[r²SCAN+rVV10//rev-vdW-DF2] step NH3* + Cl* → NH2* + HCl* on the Si-terminated (111) facet of the C54 phase of TiSi2 (remark: not checked against measurements): ΔE_rxn (species adsorbed separately) = 0.75 eV
[r²SCAN+rVV10] silicon-rich amorphous SiN:H network in which H makes up 13% of the atoms (Si52N56H16 cell), reaction Si-N + NH3 → Si-NH2 + H-N of one molecule with one Si-N bond, at one 1.75 Å bond picked for a low transition state, with the attacked Si bonded to 3 N and 1 Si, and the leaving N to 1 H and 2 Si at angles of 109° and 123° to the bond (remark: barely checked against measurements; the glass is a bond-switching model; probably about 0.2 eV too low, to judge by coupled cluster on molecules; the attacked bond doesn't fully break): ETS (vs. free gas + empty glass) = 0.26 eV, ETS − E(lowest state of the molecule beside the bond) = 1.21 eV
[r²SCAN+rVV10] ZnEt2 adsorbed on fluorinated rutile SnO2(110), with 4.7 terminal F and 4.7 bridging F per nm², not dissociated, surface concentration 0.78E14 cm-2 (remark: the gap nearly closes, so it's sensitive to the cell and method; at best metastable, as a reacted form is lower in r2SCAN+rVV10): Q_Bader(adsorbate), net = 0.89 e, vacuum-level change caused by the adsorbate = -2.20 eV, modulus of the adsorbate's Hirshfeld-projected spin magnetic moment = 1.02 μ_B
[HSE06 hybrid DFT] Al2O3 on (110) In0.5Ga0.5As, In atom (bonded to 4 As at 2.65 to 2.68 Å; 2.6 Å into the In0.5Ga0.5As from the interface) in a stack (remark: one small model of the interface; the alloy is an ordered stand-in): indium partial atomic charge (IAO scheme, ground state) = 0.26 e
[HSE06 hybrid DFT] alpha-aluminium oxide, Cu in an interstitial position (Cu_i), lowest-energy structure on the migration pathway (remark: not checked against measurements): lowest diagonal component of the elastic dipole tensor in its principal axes, for charge state +1 and a Fermi level at the valence band edge (positive if it swells the crystal) = 11.1 eV, median eigenvalue of Pij for q = +1 and EF = Ev (positive = lattice expansion) = 11.1 eV, elastic dipole tensor, max. principal value (q = +1, EF at VBM, > 0 for expansion) = 28.3 eV
[r2SCAN meta-GGA] InGaZnO4 (amorphous, quench rate = 270 K/ps), Zn atom (bonded to 3 O; to 5 O without the defect; 2.27 Å from the defect) at an O vacancy holding one H (charge +1; as H on metal; the missing O was bonded to 1 In and 2 Zn; nearest metals Zn at 1.8 Å, In at 2.2 Å, Zn at 2.3 Å, In at 2.8 Å and Ga at 3.1 Å) (remark: such values missed their lab check; a learned potential made the glass; includes a lasting rearrangement of the glass): ⁶⁷Zn C_Q = 48.2 MHz, ηQ = 0.56
[rev-vdW-DF2] splitting of Al(CH3)2* into co-products Al(CH3)* and CH3* on the (111) face of molybdenum: Al-C bond length in the transition state (breaking bond) = 2.45 Å, absolute value of the transition-state imaginary frequency, frozen slab = 94 cm-1, transition-state net Bader charge of the adsorbate = -0.12 e, ΔE_ZPE‡ for the forward reaction = -0.02 eV
[r2SCAN meta-GGA] α-quartz silicon(IV) oxide [P3_221, #154], C replacing O next to H in an interstitial position (C_O–H_i), lowest-energy configuration for each charge state (remark: not checked against measurements): lowest diagonal component of the elastic dipole tensor in its principal axes, for charge state -1 and a Fermi level at the valence band edge (positive if it swells the crystal) = 0.0 eV, median eigenvalue of Pij for q = -1 and EF = Ev (positive = lattice expansion) = 1.7 eV, elastic dipole tensor, max. principal value (q = -1, EF at VBM, > 0 for expansion) = 7.7 eV
[transition-state theory on r²SCAN+rVV10] bare Cu(111), reaction Ru(tmm)(CO)3 → Ru(tmm)(CO)2* + CO* (Ru(tmm)(CO)3 = tricarbonyl(trimethylenemethane)ruthenium) at a full inhibitor layer of 1-octanethiol (bound by OctSH → C8H17S* + ½ H2; 6.1 per nm²), less one molecule per cell,, 1.48 nm² cell, gas at 10 Pa (remark: not checked against measurements; a higher saddle may lie on the way; an unconfirmed saddle; the inhibitors move aside, over an unknown barrier; the product can fall back, so it assumes a further step that takes 1 s; with estimated vibrations): log10 of the site-normalized net reaction rate in s⁻¹ at 150 °C, with competing channels neglected = -38.8, log10 of the site-normalized net reaction rate in s⁻¹ at 250 °C, with competing channels neglected = -33.9, log10 of the site-normalized net reaction rate in s⁻¹ at 350 °C, with competing channels neglected = -30.5
[r²SCAN+rVV10//PBE0-D3(BJ)] gas-phase reaction BHCl2 → BCl + HCl (remark: not checked against measurements): molar enthalpy of reaction at 298 K = 369.5 kJ/mol
[B3LYP-D4/C-PCM with no outer waters] [Ge(HO2)(OH)5]²⁻ dianion in the aqueous phase, octahedral, singlet, ligand bound by 1 O, protonated at O; ligand, in any protonation state: peroxide: highest harmonic vibrational frequency = 3808 cm-1
[harmonic transition-state theory on optB88-vdW//rev-vdW-DF2] rearrangement of adsorbed Ta(NH)Cl4 to adsorbed Ta(HCl)NCl3 on the N-terminated (10-11) surface of ε-TaN (remark: the same calculation in rev-vdW-DF2 missed its lab check on barriers; a bond is so stretched that an adsorbate may be little more than its pieces; the barrier may be too low, as DFT didn't follow the whole path; the barrier may be far too high, as the path may not begin at the reactant's lowest pose): log10 of the rate constant of the forward reaction in s⁻¹ at 200 °C = -14.3, log10 of the rate constant of the forward reaction in s⁻¹ at 300 °C = -9.4, log10 of the rate constant of the forward reaction in s⁻¹ at 400 °C = -6.0
[r²SCAN with HSE06 band edges] tetragonal perovskite barium titanium oxide, Sb replacing Ba (Sb_Ba), under the most favourable growth conditions for the dopant, Δμ_Sb = 0 eV and Δμ_Ba = -4.52 eV relative to the elemental phases (remark: the perfect host is probably unstable at 0 K; not converged with the cell's size; not checked against measurements): defect formation energy of the +2 charge state for EF at the valence band edge = -2.78 eV
[DD-r²SCAN] diamond cubic elemental silicon [Fd-3m, #227], substitutional Y atom (Y_Si), spin state with total moment 0 μB for defect charge +1 and 1 μB for defect charge 0 (remark: such values missed their lab check): ΔE_rel at q = +1, initial geometry q = 0 = 0.28 eV, Huang-Rhys parameter for charge state +1, from the relaxed geometry of charge state 0 = 27, effective harmonic phonon energy of the q = +1 potential energy curve in the +1/0 configuration coordinate diagram = 10 meV, ΔE_rel at q = 0, initial geometry q = +1 = 0.13 eV, Huang-Rhys parameter for charge state 0, from the relaxed geometry of charge state +1 = 14, effective harmonic phonon energy of the q = 0 potential energy curve in the +1/0 configuration coordinate diagram = 9 meV
[r2SCAN meta-GGA] amorphous In2O3, O atom (neighbours In at 2.11 Å (which has 5 O), In at 2.19 Å (6 O), In at 2.31 Å (6 O), In at 2.37 Å (4 O); 3.1 Å from the defect) at an O vacancy (charge +1; the missing O was bonded to 4 In; nearest metals In at 2.0 Å, In at 2.3 Å, In at 2.4 Å, In at 2.8 Å and In at 4.0 Å) (remark: a learned potential made the glass; it may ionize in a larger cell; this form is never the stable one in HSE06): site-projected s spin magnetisation (PAW sphere) = 0.008 electrons, p component of the local spin magnetization in the PAW sphere = 0.078 electrons
[one-shot HSE06 on r²SCAN+rVV10 orbitals and geometries] a free-standing (-111) film of 5 cation layers cut from monoclinic (P21/c) ZrO2, with 1 × (O replaced by 2 Cl) on each face per 44 Å² cell (remark: not checked against measurements): surface formation energy (mean of both faces, relative to the crystal and free HCl and H2O at 0 K) = 0.37 J m⁻², ΔE vs. bulk m-phase (P21/c) and free HCl and H2O at 0 K = 103.4 meV per cation, energy of the exchange reaction between the bare film and HCl, evolving H2O, per O replaced by 2 Cl (negative if exothermic) = -1.857 eV, ΔIP vs. bare film (bulk VBM reference, mean of both surfaces) = 0.91 eV